Computed values

Calculations on the strontium lithium copper phosphide Sr2LiCuP2 (space group Pmm2, orthorhombic) (1 + 1 superlattice) with PET-OMat-S (machine-learned potential) yield a bulk modulus B_0 of 51 GPa.